According to PBE, a two-dimensional structure of molybdenum trioxide (+0.75% equibiaxial in-plane strain) has an ionisation energy of 8.54 eV.

According to WC, Ta3Al (Pm-3n) has an electronic density of states near the Fermi level (within about 0.2 eV) of 1.425 states/eV per atom.

According to PBE, Ta2LiNaO6 (R3) (remark: without LO-TO splitting) has an ω_max(Γ) of 905 cm⁻¹.

According to PBE0, In6P3As2Sb (P3m1) ((0001)-plane biaxial strain: -1.5%, cell clamped out of plane) has a calculated Eg^dir of 0.632 eV.

At the PBE level, Sn2ScKO6 (Pmm2) (biaxially strained by +1.5% in the (010) plane) shows a distance from tin to the furthest atom in its first coordination sphere of 2.130 angstrom and a strain perpendicular to the (010) plane of -0.812 %.

At the vdW-DF-cx level, ScInSiS (P3m1) shows a volume per atom of 24.3 Å3/atom.

According to r²SCAN, Mo3CB2 (Amm2) (on the lattice of Ta3CB2) has an electronic density of states near the Fermi level (within about 0.4 eV) of 0.493 states/eV per atom.

According to PBE+D3(BJ), LiAsBr4 (C2/m) has a crystallographic density Dx of 4.238 g/cc, an average nearest-neighbour interatomic distance of 2.658 angstrom, a unit-cell parameter a of 12.63 angstrom, a b-axis lattice constant of 3.798 angstrom, a cell parameter along the c axis of 6.635 angstrom and a conventional unit cell angle β of 98.62 degrees.